| Crystal | Symmetry | Method | Incompressibility [GPa] |
|---|---|---|---|
| MgCu4Sn | F-43m | r2SCAN meta-GGA | 116 |
| ZrTiCN | R3m | r2SCAN meta-GGA | 256 |
| C10H28Cl2N2O2S2 | P-1 | r2SCAN+rVV10 | 15 |
| VFe4 | I4/m | r2SCAN meta-GGA | 166 |
| ordered Zr0.25Ti0.75Ru | Pmmm | r2SCAN meta-GGA | 216 |
| ErZnGa | P63mc | r2SCAN meta-GGA | 85 |
| YV6Ge6 | P6/mmm | r2SCAN meta-GGA | 156 |
| Mg4Pd2Zn | P4/mmm | r2SCAN meta-GGA | 72 |